Calculated properties

- the reaction CH3CH2C* → CH3CHC* + H* on Ru(10-11): harmonic transition-state theory on rev-vdW-DF2 (remark: this method missed its lab check on barriers) log10 of the forward rate constant in s⁻¹ (200 °C) 8.5, log10 of the forward rate constant in s⁻¹ (300 °C) 9.3, log10 of the forward rate constant in s⁻¹ (400 °C) 9.8, log10 of the backward rate constant in s⁻¹ (300 °C, per site at unit coverages) 8.1